DFT results

| crystal | case | functional | remark | ²⁹Si a_iso [MHz] | anisotropic HF interaction constant b for ²⁹Si (defined by A∥ = a + 2b) [MHz] |
|---|---|---|---|---|---|
| diamond cubic Si | Cr(i)-In(Si) pair, charge 0, spin 5/2, about C3v symmetry, nucleus: Si with 4 Si at 2.35 to 2.36 Å, 4.52 Å from the atom with the most spin, mean of 3 alike | r2SCAN on HSE06 geometries | the isotropic part lacks core polarization | -3.88 | -0.17 |
| 4H-SiC | defect pair of vanadium incorporated on the silicon sublattice and fluorine incorporated on the carbon sublattice, 4H polytype, charge -1, spin 3/2, on the hexagonal site of Si and the quasi-cubic site of C, about Cs symmetry, nucleus: Si with 4 C at 1.84 to 1.91 Å, 3.08 Å from the atom with the most spin, mean of 2 alike | r2SCAN on HSE06 geometries | the isotropic part lacks core polarization | -15.2 | -0.40 |